DFT results

According to LAK on r²SCAN geometries, an In atom (with a share of the trapped electrons; neighbours O at 2.06, 2.13, 2.29 and 2.40 Å; nearest metal In at 2.76 Å; 2.03 Å from the defect) at an O vacancy (charge 0; the missing O was bonded to 4 In; nearest metals In at 2.0 Å, In at 2.1 Å, In at 2.5 Å, In at 2.5 Å and Ga at 3.5 Å) in amorphous InGaZnO4 of low density (5.53 g/cm³) (remark: such values missed their lab check, which had only other elements; a learned potential made the glass; the sign means little, as η is near 1) has a ¹¹⁵In quadrupolar coupling constant C_Q of 269 MHz and a quadrupole asymmetry parameter η of 0.96.